First-principles data

crystal	case	functional	remark	energy relative to the bulk rutile (P42/mnm) phase without strain [meV per cation]	energy of the equally strained crystal that it was cut from relative to the bulk rutile (P42/mnm) phase without strain [meV per cation]
freestanding anatase (I41/amd) TiO$_{2}$ (001) slab with 6 cation layers	-2% equibiaxial strain, adsorbate-free	r²SCAN on r²SCAN+rVV10 geometries	not checked against measurements; these methods wrongly put other TiO2 phases below rutile	295.0	-16.3